{"formula": "Co₂Ru₄Ni₆Cu₃", "sg": "C2/m", "case": "-1.5% uniaxial strain along [010]", "xc": "GGA-PBEsol", "net spin moment [μB/atom]": 0.24}
{"formula": "Mo₂Se₃Te", "sg": "P3m1", "xc": "r2SCAN+rVV10", "formation energy from the elements [eV/atom]": -0.62}